Task: estimate the r²SCAN result for rhombohedral Ni1 Pt4 Y1 (R3m).
Answer: E_f -0.65 eV per atom

Q: What does r²SCAN give for monoclinic Cr1 Cs2 Mn1 S4 (C2)?
A: The E_f is -1.21 eV per atom.

Task: estimate the PBE result for cubic Ba1 Ir1 (Pm-3m).
Answer: E_f 0.43 eV per atom

Task: estimate the PBE result for hexagonal Ge1 Ni1 Zr1 (P63mc).
Answer: E_f -0.79 eV per atom

Q: What does r²SCAN give for tetragonal Ba1 Bi1 F1 Pt1 (P4/nmm)?
A: The E_f is -1.91 eV per atom.

Q: What does r²SCAN+rVV10 give for trigonal As2 Cr4 O9 (P321)?
A: The E_f is -2.08 eV per atom.

Q: What does r²SCAN give for orthorhombic Hf1 Li1 O4 Ti1 (Imma)?
A: The E_f is -3.19 eV per atom.

Q: What does PBE give for rhombohedral Ba3 Bi2 O6 (R-3)?
A: The E_f is -2.00 eV per atom.

Task: estimate the PBE result for tetragonal Cu1 Mn1 Si2 Th1 (P42/mmc).
Answer: E_f -0.56 eV per atom

Task: estimate the r²SCAN+rVV10 result for RbZn4P3 (P4/mmm).
Answer: E_f -0.40 eV per atom

Task: estimate the r²SCAN result for OsPTe (P21/c).
Answer: E_f -0.34 eV per atom

Q: What does r²SCAN+U give for monoclinic Ni8 O17 Rb9 (Cm)?
A: The E_f is -1.21 eV per atom.

Q: What does PBE give for Li5Ga2 (R-3m)?
A: The E_f is -0.27 eV per atom.

Task: estimate the r²SCAN+rVV10 result for monoclinic Mo1 O3 (P21/m).
Answer: E_f -2.03 eV per atom
In the lab, Mo1 O3 (Pnma) shows a formation enthalpy of -744.6 kJ/mol (298 K).

Task: estimate the r²SCAN result for Hf4Ta2O13 (Ima2).
Answer: E_f -3.53 eV per atom

Task: estimate the r²SCAN+D4 result for rhombohedral Ac2 Ge1 I2 (R-3m).
Answer: E_f -1.44 eV per atom

Q: What does r²SCAN give for triclinic Ca2 O6 Sr1 Te1 (P-1)?
A: The E_f is -2.57 eV per atom.

Task: estimate the r²SCAN result for tetragonal Na1 Pd2 Sb2 (I4/mmm).
Answer: E_f -0.44 eV per atom

Q: What does LDA give for RbNa2ScF6 (R3c)?
A: The E_f is -3.45 eV per atom.

Task: estimate the r²SCAN+rVV10 result for rhombohedral As1 Au1 Ca2 (R-3m).
Answer: E_f -1.02 eV per atom

Task: estimate the r²SCAN+rVV10 result for Ga3IrSe3 (Pmn21).
Answer: E_f -0.57 eV per atom

Task: estimate the rev-vdW-DF2 result for hexagonal N3 Na1 (P63/mmc).
Answer: E_f 0.21 eV per atom
When N3 Na1 (R-3m) is measured, the formation enthalpy is 22 kJ/mol (298 K).

Task: estimate the r²SCAN+U result for hexagonal Fe2 O3 (P63/mmc).
Answer: E_f -1.60 eV per atom
Experiment gives Fe2 O3 (R-3c) a formation enthalpy of -824.2 kJ/mol, or -1.708 eV/atom.

Q: What does r²SCAN give for orthorhombic Mg1 N4 Nb2 Zr1 (Pmma)?
A: The E_f is -1.56 eV per atom.